Calculated properties

With r2SCAN meta-GGA, we obtain for BaPb2IF5 [P4/nmm] a net magnetic moment of 0.00 μB/atom. Calculations on filled skutterudite ThRu4P12 with r2SCAN meta-GGA yield a net magnetic moment of 0.00 μB/atom. Measurements on PbI2 (2H, P-3m1) find a band gap of 2.55 eV (single crystal, 4.5 K, extrapolated from n = 2, 3 exciton lines, E perpendicular to c, exciton series limit). Calculations on PbI2 (lead iodide) [R-3] with r²SCAN+rVV10 yield a calculated band gap of 2.61 eV. Calculations on Sr2CaF6 (strontium calcium fluoride) [Immm] with DD-r²SCANH with spin-orbit coupling yield an excess of the least direct gap over the band gap by DD-r2SCANH of 0.09 eV. Calculations on PbThF6 (lead thorium fluoride) [Pmn21] with r²SCAN+rVV10 yield a net magnetic moment of 0.00 μB/atom. With DFT (PBE), we obtain for RbLiGd2O4 (rubidium lithium gadolinium oxide) [Cmcm] a net magnetic moment of 0.00 μB/atom. With r²SCAN+rVV10, we obtain for In2HfCl6 (indium hafnium chloride) [P21/c] a density of 4.22 g/cm³, an energy above competing phases of -55 meV/atom and a cohesive energy of 3.91 eV/atom. With DFT (PBEsol), we obtain for Dy2SiTe [R3m] (remark: 4f moments left out) a net magnetic moment of 0.00 μB/atom. With r²SCAN+U, we obtain for MnUTiO6 [P312] a volume of 11.9 Å³/atom. Calculations on VOF [P41212] with r²SCAN+U fit to orders, mean field yield a mean-field Curie temperature by the fit to orders of 225 K. With r2SCAN meta-GGA, we obtain for Tl2WCl6 [I4/mmm] a volume of 27.1 Å³/atom. With r2SCAN meta-GGA, we obtain for the (100) surface of LaMgAl [Pnma] a surface energy of 1.03 J/m2. Calculations on Rb2NaAcCl6 [Fm-3m] with r²SCAN+rVV10 yield a density of 3.17 g/cm³, an energy above competing phases of 106 meV/atom and a cohesive energy of 3.88 eV/atom. With r²SCAN+U, with Sm³⁺ and U = 5 eV, we obtain for SmBiO (samarium bismuth oxide) [P4/nmm] (U: 5, valence: 3) a position of the highest filled 4f level by r2SCAN+U of -4.8 eV and a position of the lowest empty 4f level by r2SCAN+U of 0.1 eV. With r2SCAN meta-GGA, we obtain for Fe2(NH3)2Se3 [R32] a volume of 16.9 Å³/atom. Calculations on NaMnF3 [Pnma] with r²SCAN+U+rVV10 yield a calculated band gap of 3.83 eV.